First-principles data

With DFT-r2SCAN, we obtain for Ag8Zn2In (space group C2/m) an interband ε2 (0.5 eV) of 77, an interband ε2 (0.75 eV) of 48, an interband ε2 (1 eV) of 21, an interband ε2 (1.25 eV) of 9.1, an interband ε2 (1.5 eV) of 5.4 and an interband ε2 (2 eV) of 5.0.